Crystal & Symmetry & Case & Functional & Remark & Result \\
\hline
Pd6Au4MgAl & No. 38 & - & r²SCAN & - & energy of formation -0.43 eV/atom \\
ordered Mg0.2Cd0.8S0.6Se0.4 & No. 160 & (11-20) face, 6.3 Å thick layer & HSE & - & surface energy 0.41 J/m2 \\
ZrAuInSn & No. 47 & neutral antisite Zr on the Au sublattice (ZrAu), cell size N_atoms = 32 & r²SCAN & - & mean outward shift of the defect site's first shell of neighbours 0.013 Å; largest shift of a host atom 0.147 Å \\
Sr2PtH6 & Cmce & (110) surface, 7.7 Å film & HSE & - & surface energy 0.58 J/m2 \\
CaSn2S5 & No. 59 & 2D sheet, 3 monolayers & rVV10 & - & mean electron mass 0.27 m_e \\
Ta3VSe10 & No. 6 & - & r2SCAN+D3(BJ) & - & volume 31.1 Å³/atom \\
SrZrP2O8 & P-1 & Se substituting for O (site 7 of 8), 1 in 32 & LC-ωPBE & - & theoretical widest gap near the Fermi level 10.08 eV; theoretical gap between filled and empty levels 10.08 eV \\
AuAg2GeSe4 & No. 82 & - & r²SCAN & - & density of states within about 0.4 eV of the Fermi level 0.504 states/eV per atom \\
WMoSSe3 & - & neutral Se vacancy (site 1 of 3) in a sheet, 36-atom cell & r2SCAN+D3(BJ)-ATM & doubtful & ionization energy 5.72 eV \\
CuAgSn2Zn2Mn2Se8 & No. 5 & - & SevenNet-0 (machine-learned potential) & - & volume 26.4 Å³/atom \\
Ga6NP2As3 & No. 5 & neutral As interstitial (As_i), cell size N_atoms = 36 & r²SCAN & - & theoretical gap between filled and empty levels 0.000 eV \\
RhPdCuAl & No. 216 & neutral antisite Cu on the Al sublattice (CuAl), 32-atom supercell, elemental reference states & r²SCAN & - & defect formation energy 2.60 eV \\
SrTl2O2 & No. 166 & 2D sheet, thickness 1 layer & HISS & - & theoretical band gap 3.30 eV \\
SrCuGaSi2 & No. 119 & neutral antisite Cu on the Si sublattice (CuSi), 25-atom supercell, elemental reference states & AM05 & doubtful: it includes the strain energy of another functional's geometry & defect formation energy 0.14 eV \\
BiSb2GaTe6 & No. 8 & 2D sheet, 2 monolayers & rVV10 & - & ionization energy 5.01 eV \\
HfTi2C2N & No. 107 & - & GGA-PBEsol & - & lowest optical phonon at the zone centre (negative if imaginary) 182.0 cm⁻¹ \\
Mg4CuZn & No. 97 & (100) face, 9.8 Å thick layer & HSE & - & theoretical band gap 0.00 eV \\
K3GaH6 & Fm-3m & - & HSE & - & volume 15.6 Å³/atom \\
ordered Ba0.5Ca0.5PtGa & No. 164 & (11-20) face, 6.6 Å thick layer & HSE & - & theoretical band gap 0.00 eV \\
VW4Si3 & No. 140 & (101) face, 10.7 Å thick layer & HSE12s & - & density of states within about 0.2 eV of the Fermi level 0.523 states/eV per atom \\
FrNa2Li2CuP2 & No. 12 & - & HSE & - & volume 25.4 Å³/atom \\
Y2CoIn & No. 63 & - & PET-OMat-S (machine-learned potential) & - & bulk modulus 57 GPa \\
Pd6Pt2In & No. 71 & - & vdW-DF-C09 & - & density of states within about 0.4 eV of the Fermi level 1.080 states/eV per atom \\
Mg4PdBi & No. 15 & neutral antisite Bi on the Mg sublattice (BiMg) (4-fold site), cell size N_atoms = 24 & SG4 & - & density of states within about 0.4 eV of the Fermi level 0.345 states/eV per atom \\